Calculated properties

Calculations on the SiGe (001)/Sc2Pt interface with r2SCAN yield an energy per unit interface area of -0.08 J/m².
With r2SCAN, we obtain for the Si (001)/Pt5Ga3 interface an energy per unit interface area of -0.16 J/m².
With r2SCAN, we obtain for Hf on BAs(001) an energy per unit interface area of -0.39 J/m².
With r2SCAN, we obtain for the 6H-SiC (0001)/OsB2 interface an energy per unit interface area of 1.77 J/m².
Calculations on the GaN (0001)/MoRh3 interface with r2SCAN yield an energy per unit interface area of 1.38 J/m².
With r2SCAN, we obtain for the ZnS (001)/V interface an energy per unit interface area of -0.04 J/m².
With r2SCAN, we obtain for the AlAs (110)/Sr5Ge3 interface an energy per unit interface area of 0.01 J/m².
With r2SCAN, we obtain for the diamond (110)/V interface an energy per unit interface area of 1.95 J/m².